Formula, Space group, Case, Method, Result
HgY, No. 166, -, PET-OMat-S (machine-learned potential), bulk elastic modulus 54 GPa
Cu₅Lu, No. 216, (001) plane strained biaxially by -2%, DFT (PBEsol), density 10.17 g/cm³; nearest-neighbor distance averaged over all atoms 2.509 Å; minimum first-shell coordination distance d_min of Cu 2.358 Å; longest Cu bond length in the first coordination shell 2.968 Å; lattice strain perpendicular to the (001) planes 2.353 %